crystal	space group	system	functional	result
IrRhZnSn	#216	-	MACE-MPA-0 (machine-learned potential)	volume 15.4 Å³ per atom
Ni6InSn	P4/mmm	-	GGA-PBEsol	unit-cell parameter a 3.680 angstrom; length of lattice vector c 7.359 angstrom
Zr4CuC2N	#166	(11-20) surface, thickness t = 8.2 Å	HISS	electronic density of states near the Fermi level (within about 0.2 eV) 0.293 states/eV per atom
Sr4Mn3ReSi4	#121	-	r²SCAN	theoretical E_gap 0.00 eV
Sc3Sb2Te	#194	-	r²SCAN	electronic density of states near the Fermi level (within about 0.4 eV) 0.418 states/eV per atom
La2CuSi	#160	(11-20) surface, thickness t = 4.2 Å	GGA-PBEsol	E_surf 1.07 J m⁻²
YZn2Sn2	#63	(001) surface, thickness t = 6.5 Å	GGA-PBEsol	workfunction 4.17 eV
TaAu5	#123	-	r²SCAN	volume 17.5 Å³ per atom